Calculated properties

orthorhombic LaAg (space group Cmcm, #63) by r2SCAN -> ε″ (interband, 0.5 eV) 77, ε″ (interband, 0.75 eV) 53, ε″ (interband, 1 eV) 39, ε″ (interband, 1.25 eV) 28, ε″ (interband, 1.5 eV) 20, ε″ (interband, 2 eV) 10
rhombohedral CaAu4ZnAl2 (space group R-3m, #166) by r2SCAN -> ε″ (interband, 3 eV) 9.0, ε″ (interband, 5 eV) 4.1
orthorhombic PdPt2B (space group Pnma, #62) by r2SCAN -> ε″ (interband, 3 eV) 13, ε″ (interband, 5 eV) 6.9
trigonal CuGaSe2 (space group P3m1, #156) by r2SCAN -> ε″ (interband, 0.5 eV) 2.9, ε″ (interband, 0.75 eV) 2.1, ε″ (interband, 1 eV) 1.4, ε″ (interband, 1.25 eV) 1.8, ε″ (interband, 1.5 eV) 2.1, ε″ (interband, 2 eV) 3.9